Simulation summary

crystal  space group  theory  result
the Σ57 (558)[1-10] symmetric tilt grain boundary in bcc Nb  -  DFT-r2SCAN  shortest Nb-Nb distance 2.51 Å
Nb5Si3  I4/mcm  rev-vdW-DF2  shortest Nb-Nb distance 2.858 Å; shortest Nb-Si distance 2.585 Å; shortest Si-Si distance 2.412 Å